At the SevenNet-l3i5 (machine-learned potential) level, Sr$_{2}$ReCdO$_{6}$ (Fm$\bar{3}$m) shows a v$_{L}$ (polycrystal) of 4.768 km s⁻¹, a polycrystalline transverse sound velocity of 1.628 km s⁻¹ and a Debye temperature from elastic constants of 226.6 K. According to GGA-PBEsol, Zr$_{2}$Ti$_{2}$Ru$_{3}$N$_{7}$ (R3m) (-1.5% isotropic strain within the (0001) plane) has an average volume per atom of 10.0 Å3/atom.